| Formula | Space group | Theory | Theoretical energy gap [eV] |
|---|---|---|---|
| Rb₃KIn₄Sb₄H₄ | R3m | DFT-HSE06 | 1.39 |